α-aluminium oxide (R-3c, rhombohedral), nearest-neighbor C(Al)–La(Al) pair, charge +2, spin 1/2, about C1 symmetry, nucleus: La with 11 O at 2.14 to 3.05 Å, part of the defect, 2.14 Å from the atom with the most spin
functional: DD-PBE0 on HSE06 geometries
remark: the isotropic part lacks core polarization
isotropic part of the ¹³⁹La hyperfine tensor: 114 MHz
b(¹³⁹La) (A∥ = a_iso + 2b): 65.1 MHz

m-phase HfO2(001) on an amorphous SiO2 layer, Si atom (bonded to 4 O at 1.57 to 1.88 Å; 1.7 Å from the defect's centre; 3.8 Å into the amorphous SiO2 from the interface) at an O vacancy (charge +2; 4.6 Å into the amorphous SiO2 from the interface) in a stack
functional: HSE06 ΔSCF
remark: atoms' shifts narrowly missed their lab check; one small model of the interface; the frozen core made Si's shifts 12% too large in test molecules; not converged with the cell's size
Si 2p CLS vs. the same atom with the defect absent: 2.28 eV

Al2O3/Al0.25Ga0.75N(0001), Al atom (bonded to 5 O at 1.77 to 2.25 Å; 3.3 Å from the defect's centre; 1.9 Å into the amorphous Al2O3 from the interface at the Ga face (0001) of Al0.25Ga0.75N) at interstitial H (charge +1; 0.7 Å into the amorphous Al2O3 from the interface at the Ga face (0001) of Al0.25Ga0.75N) in a stack
functional: r2SCAN ΔSCF on HSE06 geometries
remark: atoms' shifts narrowly missed their lab check; one small model of the interface; the glass has partly ordered; a bond of the stack has broken; the frozen core made Al's shifts 12% off in test molecules; includes this model's interface dipole
Al 2p core-level shift relative to the mean binding energy inside defect-free Al0.25Ga0.75N: 1.35 eV

the intermediate in the aqueous cleavage of the Si-C bond of Si(OH)3-CH3 (a cluster model of a low-k organosilicate) by HF2⁻, no further explicit waters, etchant at 1 mol/L, associative path; at this point: adduct
functional: ωB97M-V/SMD//B3LYP-D4
Si–C(leaving group) Wiberg bond index: 0.75
IAO charge on the central Si atom: 1.83 e
IAO charge q(C) of the leaving atom: -0.94 e
Wiberg bond index (WBI) for the new Si-F bond: 0.45